Calculated properties

compound, space group, method, result
Ba2SrSb2, P-3m1, r2SCAN+rVV10, K0 30 GPa
LiSrYS3, C2/m, r2SCAN meta-GGA, average Bader volume of Li 3.9 Å^3; average Bader volume of Sr 18.8 Å^3; average Bader volume of Y 14.2 Å^3; average Bader volume of S 32.9 Å^3